crystal & space group & case & functional & remark & result \\
\hline
intermetallic Ta$_3$Mo$_2$Rh & No. 65 & (010)-oriented surface, t$_{film}$ = 6.7 Å & PET-OMAD-S (machine-learned potential) & - & E$_{surf}$ 3.35 J m-2 \\
lanthanum aluminum indium oxide (La$_4$AlIn$_3$O$_4$) & No. 107 & - & vdW-DF-C09 & doubtful: it includes the strain energy of another functional's geometry & mixing energy relative to LaInO and LaAlO in the P4/nmm structure 2.597 meV atom⁻¹ \\
titanium molybdenum tantalum silicide (TiMo$_2$TaSi$_4$) & No. 25 & neutral antisite Mo on the Ti sublattice (MoTi), 32-atom supercell, referenced to the pure elements & optB88-vdW & doubtful: it includes the strain energy of another functional's geometry & energy of formation 0.97 eV \\
tantalum tin platinum selenide (TaSn$_2$PtSe$_8$) & No. 6 & neutral vacant Se site (VSe) (site 2 of 8), 36-site supercell & vdW-DF2 & doubtful: the average over energy may be far from the value at the Fermi level itself, and can even change the other way & DOS near E$_F$ (about ±0.4 eV) 0.285 states/eV per atom \\